First-principles data

Compound & System & Functional & Remark & Mean ICOHP per Cl–Mo bond, added Cl with 3 Mo neighbours [eV] & Mean ICOBI per Cl–Mo bond, added Cl with 3 Mo neighbors \\
\hline
initially bare Mo(110), after adsorbing 1.2 Cl per nm² & 0.84 nm² cell & r2SCAN+rVV10 & from a provisional projection & -2.06 & 0.30 \\